Crystal & System & Functional & Remark & Mean energy of the lowest minority-spin Mn d level in the conduction band (above the valence band edge) [eV] & Bottom of the lowest minority-spin Mn d level in the conduction band (above the valence band edge) [eV] & Top of the lowest minority-spin Mn d level in the conduction band (above the valence band edge) [eV] & Filling of the lowest minority-spin Mn d level in the conduction band [%] & Share on Mn of the lowest minority-spin Mn d level in the conduction band [%] \\
\hline
heavily manganese-doped 4H-SiC (P6_3mc) with 1.56% silicon-site substitution (7.6×10²⁰ cm⁻³) & dopants: neutral and periodic, site: quasi-cubic, neighbors: 4 C, lattice: undoped r2SCAN, site symmetry: 3m, SOC: off & r2SCAN & not checked against measurements; another form is close in energy, and other methods may prefer it & 2.71 & 2.55 & 2.88 & 0.0 & 73 \\